Crystal, System, Method, Remark, Result
Si₀.₅Ge₀.₅(100)-(2×1):H (one H per dimer atom), "etch step (*Ge)SiH3 → *GeH + SiH2(g) (SiH2 leaving; once the site has reacted with 2 H2), 1.22 nm² cell, at the silicon atom that initially has bonds of 1.48, 1.48 and 1.49 Å to hydrogen and 2.39 Å to germanium and loses the 1.48 and 2.39 Å bonds", rev-vdW-DF2//r2SCAN+rVV10, r2SCAN+rVV10 missed its lab check on barriers; a lower path may exist; may include the relief of strain in an etched pit; no saddle was found; one random arrangement of the alloy, activation barrier 2.77 eV
adsorbate-free W(110), "reaction Hf(NMe2)4 → Hf(NMe2)3* + NMe2* (dissociative adsorption), 1.13 nm² supercell", rev-vdW-DF2//r2SCAN+rVV10, r2SCAN+rVV10 missed its lab check on barriers, activation barrier (from the adsorbed state) 0.43 eV; transition-state energy (relative to the separated reactants) -2.99 eV; reverse barrier 0.03 eV
amorphous SiO₂ with 4.1 Si-CH₃ groups/nm², "reaction Ru(tmm)(CO)3 → Ru(tmm)(CO)2* + CO (Ru(tmm)(CO)3 = tricarbonyl(trimethylenemethane)ruthenium), surface cell area 1.45 nm²", optB88-vdW//r2SCAN+rVV10, r2SCAN+rVV10 missed its lab check on barriers; may include the release of crowding strain; one patch of a glass that a learned potential made; the saddle may be that of another motion; the slab may have a lower form, activation barrier (from the adsorbed state) 1.76 eV; transition-state energy (relative to the separated reactants) 1.04 eV
clean GaSb(110) surface, "reaction Bi (adatom) + Sb (top layer) → Bi (top layer) + Sb (adatom) (an adatom's exchange into the top layer), 1.58 nm² supercell", RPBE//r2SCAN+rVV10, not checked against measurements, activation barrier 0.84 eV; reverse barrier 0.63 eV
"(2×1) Si(100) with Cl on every dimer atom, one each", "etch step (*Ge)SiCl3 → *GeCl + SiCl2(g) (SiCl2 leaving; once the site has reacted with 2 Cl2; Ge in place of two of the site's Si neighbours), 1.18 nm² supercell", rev-vdW-DF2//r2SCAN+rVV10, r2SCAN+rVV10 missed its lab check on barriers; includes the strain of a crowded layer, "activation barrier 1.08 eV; reverse barrier (from the adsorbed products) 0.32 eV; overall barrier (largest rise from any state to a later one, desorption included) 1.08 eV"
clean Si(001)-2×1, "reaction AsH3(g) → AsH2* + H* (dissociative adsorption; AsH2 goes to the Si atom and H to the P atom) at the two atoms of one dimer (bare Si and bare P), 2.36 nm² cell", r2SCAN+rVV10, this method missed its lab check on barriers; the adsorbed state is at another site, activation barrier (from the adsorbed state) 0.95 eV
a-Al₂O₃ slab with 7.2 surface OH per nm², "reaction O-H* + Mo(NtBu)2(NMe2)2 → O-Mo(NtBu)2(NMe2)* + HNMe2 (Mo(NtBu)2(NMe2)2 = bis(tert-butylimido)bis(dimethylamido)molybdenum) at a full inhibitor layer of bis(dimethylamino)dimethylsilane (bound by SiMe2(NMe2)2 + H* → SiC4H12N* + C2H7N; 1.8 per nm²), surface cell area 1.11 nm²", HSE06-D3(BJ)//r2SCAN+rVV10, not checked against measurements; an unconfirmed saddle; crowded by its periodic images; one patch of a glass that a learned potential made; the slab has a lower form, activation barrier (from the adsorbed state) 1.30 eV
adsorbate-free Cu(110), "reaction MoCl5 → MoCl4* + Cl* (dissociative adsorption), 1.08 nm² supercell", RPBE//r2SCAN+rVV10, r2SCAN+rVV10 missed its lab check on barriers, activation barrier (from the adsorbed state) 0.29 eV; transition-state energy (relative to the separated reactants) -1.88 eV; reverse barrier 0.45 eV